{"compound": "O12Ra4Sr3", "space_group": "C2/c", "method": "HSE06", "calculated E_gap [eV]": 3.70}
{"compound": "Mg4N4Ti", "space_group": "Cmcm", "method": "HSE06", "calculated E_gap [eV]": 3.11}
{"compound": "O25Ti12", "space_group": "Cm", "method": "HSE06", "calculated E_gap [eV]": 3.89}
{"compound": "BiGaMg2O6", "space_group": "R3", "method": "HSE06", "calculated E_gap [eV]": 3.34}
{"compound": "Al2AsCs2RbSe3", "space_group": "Pnma", "method": "HSE06", "calculated E_gap [eV]": 2.27}
{"compound": "FNZn2", "space_group": "I-42d", "method": "HSE06", "calculated E_gap [eV]": 2.35, "measured": "FNZn2 (phase not stated): band gap = 2.8 eV"}
{"compound": "O5SnZr2", "space_group": "P21", "method": "HSE06", "calculated E_gap [eV]": 2.72}
{"compound": "BeO4Zn3", "space_group": "Pmn21", "method": "HSE06", "calculated E_gap [eV]": 3.47}
{"compound": "F6KLaOTi", "space_group": "P21", "method": "HSE06", "calculated E_gap [eV]": 5.69}
{"compound": "AlO4Pd", "space_group": "Cmmm", "method": "r²SCAN", "calculated E_gap [eV]": 0.00}
{"compound": "nine-layer rhombohedral BaO3Ru", "method": "PBEsol", "calculated E_gap [eV]": 0.00}
{"compound": "BaCaZrF8", "space_group": "C2/c", "method": "HSE06", "calculated E_gap [eV]": 8.23}
{"compound": "O2P6Sr11", "space_group": "P-4m2", "method": "HSE06", "calculated E_gap [eV]": 1.60}
{"compound": "Li2PtSi", "space_group": "F-43m", "method": "r²SCAN", "calculated E_gap [eV]": 0.00}
{"compound": "LiMo6Na3Se8", "space_group": "P-1", "method": "HSE06", "calculated E_gap [eV]": 1.78}
{"compound": "AsNd3Se3", "space_group": "R3c", "method": "r2SCAN+rVV10", "remark": "4f levels left out", "calculated E_gap [eV]": 1.04}